rutile tin dioxide (P42/mnm), Mn-for-Sn substitution (MnSn), charge +1, spin 2, about C2v symmetry, nucleus: Mn with 6 O at 1.85 to 2.05 Å, part of the defect and with the most spin by HSE06 hybrid DFT => spin density integrated over the atom's Voronoi cell 2.965 electrons, s contribution to the site's PAW-sphere spin magnetisation 0.015 electrons, atomic p spin population ρ_p (PAW sphere) 0.022 electrons, d-projected spin magnetization within the atom's PAW sphere 2.927 electrons
amorphous Ga-Zn oxide (Ga:Zn = 5:1), Ga atom (bonded to 5 O; 3.78 Å from the defect) at an O vacancy with one H 2.2 Å away (charge -1; as H on metal; the missing O was bonded to 2 Ga and 1 Zn; the metals nearest to the vacant site are Ga at 1.6 Å, Ga at 1.7 Å, Zn at 2.4 Å, Ga at 3.0 Å and Ga at 3.1 Å) by LAK on r2SCAN geometries (remark: such values missed their lab check; a learned potential made the glass; metals trap two of the electrons) => ⁷¹Ga NMR quadrupolar coupling parameter C_Q 16.7 MHz
GeSe in the amorphous state, one N2 molecule, at one cell's bottleneck, in a ring of 8 Ge and 7 Se atoms, centred 2.31 Å from the nearest atom of the undisturbed glass, closest contact N to Ge 2.74 Å by PBE0-D3(BJ) on r2SCAN+rVV10 geometries (remark: not checked against measurements; a learned potential made the glass; bonds of the glass change; a lower path may be missing) => E_TS − E_gas for permeation (TS: highest point of the easiest path through the glass, gas: free-gas reference state) 1.92 eV, bottleneck energy of the easiest diffusion path through the glass, relative to the most stable site 1.73 eV
clean Rh(111) surface, band of the rock of CH3 bonded to N (the highest in wavenumber of 3 such; one mode per cell) at the reacting site before the step NMe2* + H* → HNMe2 (earlier: HNMe2 dissociates at a bond to H), 1.0 nm² surface cell by rev-vdW-DF2 (remark: not checked against measurements) => IR band intensity per simulation cell (electric field along the surface normal) 0.6 km/mol
Co diffusion along the Σ13 (320)[001] symmetric tilt grain boundary in fcc Cu by r2SCAN meta-GGA (remark: this method missed its lab check) => energy barrier for migration along [001] of the pair formed by Co on a Cu site and a Cu vacancy 0.57 eV, Co interstitial(cy) migration barrier along [001] 0.83 eV
Hf0.5Zr0.5O2:K (6.25 cat%) in the monoclinic P21/c phase with compensating V_O on 4.69% of sites, fully relaxed, single Hf15Zr15K2O61 SQS by HSE06 hybrid DFT (remark: not checked against measurements) => one third of the trace of the optical dielectric tensor 4.24
H-terminated Si0.5Ge0.5(100)-(2×1), one H per dimer atom, with Cl replacing H at 6.5 nm⁻², recoil ejection of SiCl from the surface, COM kick to SiCl along the outward normal, 3 Si-Ge bonds to slab, group's Si at depth 2.03 Å from topmost atom, A_cell = 1.22 nm², T = 0 K by r2SCAN meta-GGA => average Si-Ge bond length to the surface before the kick 2.41 Å, length of the group's internal Si-Cl bond before the kick 2.04 Å, sum of Bader charges over the group's atoms prior to recoil 0.30 e
bare α-Al2O3(0001), reaction SiH2(NHtBu)2 → SiH2(NHtBu)* + NHtBu* (dissociative adsorption), cell area 1.37 nm² by rev-vdW-DF2//r2SCAN+rVV10 (remark: r2SCAN+rVV10 missed its lab check on barriers) => energy barrier relative to the adsorbed reactants 0.65 eV, saddle-point energy relative to the reactant asymptote -2.34 eV
t-HfO2:Y (P42/nmc) with 6.25% Y on the cation sublattice and 1.56% charge-compensating V_O on the O sublattice, epitaxial constraint: polar phase (111), biaxial strain -2%, orientation of lowest energy for this phase, 1 SQS, Hf30Y2O63 by r2SCAN+rVV10 (remark: the tetragonal cell is distorted, and is tetragonal only on average) => mean bond distance of Y to its bonded neighbours 2.311 Å, mean bond distance of O to its bonded neighbours 2.136 Å
aqueous Si-Si cleavage reaction between HF and the Si(SiH3)(OH)2-SiH3 cluster model of silicon, no added explicit waters, c(etchant) = 1 mol dm⁻³, adduct-free direct pathway by LC-ωPBE-D3(BJ)/SMD//B3LYP-D4 (remark: this method missed its lab check) => Gibbs free energy barrier at 25 °C (largest rise from the reactants or any preceding minimum) 157.1 kJ/mol, log10 of the per-bond transition state theory rate in s⁻¹ at 25 °C in 1 M etchant -14.7
SiH(CH3)3 adsorbed on Pt(111) by rev-vdW-DF2 (remark: this method missed its lab check on binding energies) => G_ads (harmonic), 10 Pa, 200 °C 0.56 eV, G_ads (harmonic), 10 Pa, 300 °C 0.78 eV, G_ads (harmonic), 10 Pa, 400 °C 1.00 eV
alpha-TeO2 (P41212), Rh on Te's site by r2SCAN with HSE06 band edges => E_ZPL (hole capture, initial charge -2) 2.53 eV, reorganisation energy λ for hole capture by a centre of charge -2 1.10 eV, average phonon energy for hole capture in charge state -2 37 meV, lower bound on the Huang–Rhys factor S for hole capture in charge state -2 29.4, classical nonradiative hole-trapping barrier (defect charge -2 before capture) 0.46 eV, PL FWHM (300 K, hole capture, initial charge -2) 0.61 eV
α-cristobalite SiO2(101) surface with 4.9 single silanol groups per nm², band of the C-C stretch of CH bonded to two C and Hf (the lower in wavenumber of 2 such; one mode per cell) at the reacting site after the step O-H* + Hf(MeCp)2Me(OMe) → O-Hf(MeCp)Me(OMe)* + MeCpH, 1.6 nm² surface cell by r2SCAN+rVV10 (remark: such values missed their lab check in r2SCAN+rVV10; the product may have lower forms) => harmonic vibrational frequency 1380 1/cm, ν̃_harm with H replaced by ²H 1361 1/cm
hydroxylated monoclinic HfO2(-111), with 2.3 terminal OH and 2.3 bridging OH per nm², band of the C-H stretch of CH3 bonded to Al and Hf (the higher in wavenumber of 2 such; one mode per cell) at the reacting site after the step O-H* + AlMe3 → O-AlMe2* + CH4, 1.3 nm² cell by r2SCAN+rVV10 (remark: the product may have lower forms) => d_avg of the bonds involved in the stretching mode 1.101 Å, interatomic force constant along the bond axis, from the Cartesian Hessian 28.9 eV/Å²
RhSi (rhodium silicide) (P213), (100)-oriented surface, B20 structure, 18.7 Å slab, relaxed in the 1×1 cell, cut between atomic planes 1.43 Å apart, with Rh and Si outermost on both sides, for the outermost Rh atom by r2SCAN meta-GGA => atomic displacement along the outward surface normal from the bulk-truncated position -0.13 Å, displacement parallel to the surface from the ideal bulk site 0.09 Å, net Bader charge -0.88 e, shortest rhodium-silicon distance 2.398 Å
aqueous oxidation of the Ge-H bond of GeH2(GeH3)-H (a germanium cluster model) by H2O2 with NH3, 1 mol dm⁻³ preassociated etchant, 3 further water molecules treated explicitly, oxidation in one elementary step by r2SCAN-D4/SMD//B3LYP-D4 (remark: this method missed its lab check) => relative Gibbs energy of the pre-reactive complex (25 °C, separated reactants as zero) 27.9 kJ/mol, Gibbs free energy of activation from the separated reactants, Ge–O and H–O forming, Ge–H and O–O breaking, H transferred, T = 25 °C 96.2 kJ/mol, ΔG of the product complex vs. separated reactants (25 °C) -326.0 kJ/mol